DFT results

## a Si vacancy near the interface of SiO2 on 4H-SiC(1-100), 0.2 Å into the 4H-SiC from interface 2, at a site bonded to 3 C + 1 O
r²SCAN results
remark: one site in one model; the defect moves or rebonds away from this site; a broken-symmetry spin state; the same calculation in HSE06 missed its lab check
spacing of the (q/q−1) and (q+1/q) charge transition levels, U_eff = ε(q/q−1) − ε(q+1/q), at q = 0: 0.18 eV
spacing of the (q/q−1) and (q+1/q) charge transition levels, U_eff = ε(q/q−1) − ε(q+1/q), at q = -1: 0.31 eV